DFT results

Crystal & Symmetry & System & Theory & Remark & Work function Φ [eV] \\
\hline
orthorhombic LaTiO₃ & Pnma, orthorhombic & (100) surface, thickness t = 5.6 Å & optPBE-vdW & - & 2.93 \\
PtAg & R-3m & (10-11) surface, 9.6 Å film & MS-PBEl & - & 4.66 \\
LaPdIn2 & Cmcm & (001) surface, 7.5 Å film & r²SCAN & - & 3.84 \\
ScZr₂Rh₄Zn & R3̄m, rhombohedral & (112̄0) surface, thickness t = 11.2 Å & r2SCAN+SOC & - & 4.17 \\
Nb8Pd & - & (001) film, about 14 Å thick ({110} on the underlying cubic axes), with Ta for the outermost Nb & GGA-PBEsol & - & 4.85 \\
HfZr₂NbS₈ & C2/m, monoclinic & nanosheet, 2 ML & r²SCAN & - & 5.52 \\
WRu₂Zn & P4/mmm, tetragonal & (110) surface, thickness t = 4.3 Å & HSE & - & 4.78 \\
AuAgIn & - & (001) slab, slab thickness of about 9 Å & GGA-PBEsol & - & 4.62 \\
CuPtSb & Cmce & (001) surface, 9.7 Å film & GGA-PBEsol & - & 4.73 \\
CoNi₂Zn & I4/mmm, tetragonal & (100) surface, thickness t = 7.1 Å & r2SCAN+rVV10 & - & 4.74 \\
Ag₆InAl & R3̄, rhombohedral & (112̄0) surface, thickness t = 3.8 Å & HSEsol & - & 4.36 \\
Ca₃IrAl₃Si₂ & - & (101̄0) slab, slab thickness of about 12 Å, indexed in the ordered cell, Ca atoms nearest the surface replaced with Mg & HSEsol+SOC & - & 4.12 \\
SnZn₂Sb₂ & I4cm, tetragonal & (100) surface, thickness t = 16.6 Å & HSE & - & 5.02 \\
TaW₂S₄Se₂ & - & point defect Sb_Ta in a sheet, on 1 of 5 sublattice sites & WC & doubtful & 5.13 \\
Mg3Pt7 & C2/m & (100) surface, 13.9 Å film & TASK & - & 3.62 \\
Mo2GaC MAX phase & P63/mmc & (10-10) surface, 13.1 Å film & GGA-PBEsol & - & 4.19 \\
GeC & P2/m, monoclinic & nanosheet, 2 ML & r2SCAN+D3(BJ) & - & 4.42 \\
YHfCoAs₂ & P6₃mc, hexagonal & (101̄0) surface, thickness t = 10.4 Å & r2SCAN+rVV10 & doubtful & 3.54 \\
MoRu₂Co & P6̄m2, hexagonal & (112̄0) surface, thickness t = 4.0 Å & r2SCAN+rVV10 & - & 4.17 \\
Y₂CoSi₂ & C2/m, monoclinic & (010) surface, thickness t = 6.1 Å & GGA-PBEsol & - & 3.73 \\
W₆Ag & - & (110) slab, parent-cubic {521} orientation, thickness of about 8 Å, with replacement of the outermost tungsten by tantalum & DFT-LDA & - & 4.03 \\
La₆CuSe₅ & C2/m, monoclinic & (010) surface, thickness t = 6.4 Å & r²SCAN & - & 2.69 \\
Nb₃Au₂ & - & (110) slab, about 10 Å thick, with vanadium in place of the outermost niobium & r²SCAN & - & 4.58 \\
SrPd4Si4 & - & (100) film, about 8 Å thick (on the ordered crystal's own axes), with Pt for the outermost Pd & SG4 & - & 4.30 \\
Ni3Al2 & Fdd2 & (100) surface, 6.3 Å film & GGA-PBEsol & doubtful: the cells may differ in a second way, such as a distortion that only some of them made, so their differences needn't come from the stated change & 4.84 \\
Mg₂PtSn & P4/mmm, tetragonal & (110) surface, thickness t = 8.9 Å & WC & - & 4.05 \\
MnCo₅ & P4/mmm, tetragonal & (101) surface, thickness t = 4.7 Å & DFT-LDA & - & 4.70 \\
TiNb₇ & I4/mmm, tetragonal & (100) surface, thickness t = 11.5 Å & HSEsol & - & 4.74 \\
TiMo₂SiC₄ & P3m1, trigonal & (112̄0) surface, thickness t = 5.0 Å & GGA-PBEsol & - & 4.24 \\
Ge₃Si₂C & P3m1, trigonal & (112̄0) surface, thickness t = 5.5 Å & GGA-PBEsol & - & 4.58 \\
K₃WS₄ & I4̄3m, cubic & (001) surface, thickness t = 19.0 Å & r2SCAN+SOC & - & 3.18 \\
Pt₂Te & P6₃/mmc, hexagonal & (101̄1) surface, thickness t = 12.6 Å & SCAN+rVV10 & - & 5.13 \\